First-principles data

ωB97M-V//ωB97X-D3(BJ) predicts that gaseous YCl3(NCMe) (name: (acetonitrile)trichloroyttrium) has a change in the anion's energy on relaxing from the neutral's geometry (the anion is rearranged) of -1.21 eV.
ωB97M-V//ωB97X-D3(BJ) predicts that gaseous Mn(OH)(acac) (name: (acetylacetonato)(hydroxo)manganese) (remark: spin-contaminated) has a change in the anion's energy on relaxing from the neutral's geometry of -0.24 eV.